PBEsol run on CaTiSnO5 (space group C2/c) finished: volume = 13.2 Å³/atom